| compound | symmetry | system | functional | remark | result |
|---|---|---|---|---|---|
| AuYCaGe | No. 216 | (1 1 0) slab, 5.0 Å film | r²SCAN | - | computed band gap 0.6 eV |
| TiZrN | No. 59 | hafnium atom occupying a zirconium lattice site, 25% Hf | GGA-PBEsol | - | density of states within about 0.4 eV of the Fermi level 0.681 states/eV per atom |
| V3W3Mo | P-1 | (001) surface, 12.1 Å film | HSE | - | work function 4.1 eV |
| silver gallium telluride | No. 160 | - | r2SCAN+SOC | - | density of states within about 0.2 eV of the Fermi level 0.189 states/eV per atom; mean Fermi velocity 2.955 10⁵ m/s |
| ZnBeS₂ | No. 33 | (1 0 0) slab, 12.4 Å film | r2SCAN+D3(BJ) | - | ionization energy 6.4 eV |
| Zn₄NiRh₃ | No. 123 | manganese atom occupying a nickel lattice site, 1 in 4 | r2SCAN+rVV10 | - | substitution energy 0.1 eV |
| Al₃Sc₂YN₆ | No. 164 | cadmium atom occupying a scandium lattice site, 1 in 8 | r2SCAN+rVV10 | doubtful: the moment doesn't fit the electron count, so bands are partly filled on this k-mesh | net spin moment of the cell 0.847 μB; largest spin moment on one atom 0.106 μB |
| Ti₂Te | No. 12 | - | r²SCAN | - | energy of formation -0.6 eV/atom |